DFT results

r2SCAN with the RPA's correction gives Co<sub>3</sub>Si<sub>2</sub> (P-3m1) a mean energy of a set of vacancies with the RPA's correction of 1.59 eV.
r2SCAN with the RPA's correction predicts that PdCu<sub>2</sub> (I4/mmm) has a mean energy of a set of vacancies with the RPA's correction of 1.04 eV.